DFT results

Q: What does r2SCAN+rVV10 give for AlCuLi2P2 in P-4m2?
A: The volume is 15.2 A^3/atom.